Simulation summary

Task: estimate the r2SCAN result for the W_Hf–H_i complex in ordered Hf0.5Zr0.5O2 (Pc) (polar orthorhombic phase, Hf and Zr in alternate (001) planes, charge 0, C1 symmetry, local vibrational mode: the 3rd highest of 3).
Answer: ν_harm 1209 1/cm and harmonic frequency with the defect's H replaced by D 880 1/cm

Q: What does PBEsol at r²SCAN's lattice give for the B_Si–Ga_Si complex in 4H-SiC (4H polytype, charge 0, C1 symmetry, local vibrational mode: the highest of 2, mostly of atoms other than the defect's B, in a phonon gap) (remark: its lab check passed, but had no case like this)?
A: The harmonic wavenumber for a supercell of 96 lattice sites with single-k-point sampling is 665 1/cm.

Q: What does PBEsol give for the band of the wag of NH2 bonded to Al (mixed with the rock of NH2 bonded to Al; the higher in wavenumber of 2 such; 3 modes per cell) at the reacting site after the step N-H* + MoO2Cl2 → N-MoO2Cl* + HCl on AlN(10-10) fully covered with Al–NH2 and N–H groups (one adsorbate per top-layer Al or N) (0.9 nm² supercell) (remark: the product may have lower forms)?
A: The intensity-weighted mean harmonic frequency is 679 1/cm.

Q: What does r²SCAN+rVV10 give for the band of the antisymmetric N-H stretch of hydrogen-bonded NH2 bonded to Hf and Si (one mode per cell) at the reacting site after the step N-H* + HfCl4 → N-HfCl3* + HCl on β-Si3N4(0001) with 6.0 NH2 and 6.0 NH per nm² (1.5 nm² cell) (remark: such values missed their lab check in r2SCAN+rVV10; the product may have lower forms)?
A: The ν̃_harm is 3467 1/cm and the vibrational wavenumber in the harmonic approximation with hydrogen exchanged for deuterium is 2549 1/cm.

Task: estimate the PBEsol result for the band of the symmetric Mo-Si stretch of SiH bonded to four Mo (one mode per cell) at the reacting site after the step SiH2Cl* → SiH2* + Cl* (earlier: SiH2Cl2 dissociates at its bond to Cl) on clean Mo(110) surface (1.1 nm² supercell) (remark: such values missed their lab check in r2SCAN+rVV10; the product may have lower forms).
Answer: ν̃_harm 376 1/cm

Q: What does rev-vdW-DF2 give for the band of the rock of CH3 bonded to three Ru (the higher in wavenumber of 2 such; one mode per cell) at the reacting site after the step AlMe2(OiPr) → AlMe(OiPr)* + Me* on bare Ru(0001) (1.0 nm² cell) (remark: such values missed their lab check in r2SCAN+rVV10; the product may have lower forms)?
A: The ν̃_harm is 489 1/cm.

Task: estimate the rev-vdW-DF2 result for the band of the symmetric Hf-O stretch of O bonded to two Al and Hf (mixed with the skeletal bend at Al bonded to six O; bend of OH bonded to two Al and Hf; one mode per cell) at the reacting site before the step O-H* + (O)2HfCl2* → (O)3HfCl* + HCl (earlier: HfCl4 binds at O-H and loses Cl as HCl, then the grafted group loses Cl as HCl to another O-H) on surface-hydroxylated α-Al2O3(0001) with bridge-bonded OH at an areal density of 15.3 nm⁻² (1.4 nm² supercell) (remark: such values missed their lab check in r2SCAN+rVV10).
Answer: ν̃_harm 856 1/cm

Q: What does RPBE at r²SCAN's lattice give for the Na_Zn–Si_Zn complex in ZnO (charge +1, C1 symmetry, local vibrational mode: the 3rd highest of 4) (remark: its lab check passed, but had no case like this)?
A: The ν_harm is 811 1/cm.

Q: What does HSE06 give for the Sn_Ge–Li_i complex in Ge (at the measured lattice, charge +1, C2v symmetry, local vibrational mode: the highest of 3)?
A: The harmonic wavenumber for a supercell of 64 lattice sites with single-k-point sampling is 375 1/cm.

Q: What does PBEsol give for the band of the rock of CH3 bonded to N (mixed with the antisymmetric deformation of CH3 bonded to N; the highest in wavenumber of 3 such; 3 modes per cell) at the reacting site after the step Zn-O-H* + Hf(NMe2)4 → Zn-O-Hf(NMe2)3* + HNMe2 (earlier: ZnMe2 binds at O-H and loses Me as CH4, then H2O replaces the grafted group's Me with OH, releasing CH4) on (101) surface of α-cristobalite SiO2 with 4.9 Q³ silanols/nm² (1.6 nm² supercell) (remark: such values missed their lab check in r2SCAN+rVV10; the product may have lower forms)?
A: The intensity-weighted mean harmonic frequency is 1231 1/cm.

Task: estimate the r2SCAN result for interstitial H in alpha-quartz GeO2 (P3121) (charge +1, C1 symmetry, local vibrational mode: the 2nd highest of 3, a bend or wag of H across its bond to O).
Answer: ν_harm 1241 1/cm and harmonic wavenumber after ¹⁶O → ¹⁸O isotopic substitution of one oxygen atom 0.99 Å from the defect's hydrogen 1236 1/cm

Q: What does rev-vdW-DF2 give for the band of the antisymmetric Sn-H stretch of SnH3 bonded to Ge (one mode per cell) at the reacting site after the step SnH4(g) → SnH3* + H* (at neighbouring atoms of two dimers in one row (bare Ge and bare Ge)) on silicon (001) (clean, 2x1 reconstruction) (2.4 nm² supercell) (remark: the product may have lower forms)?
A: The ν̃_harm is 1858 1/cm.